## ZnGeAs2 (space group C2, #5)
r²SCAN results
lattice parameter a: 11.36 Å
unit cell dimension b: 11.36 Å
lattice parameter c: 12.54 Å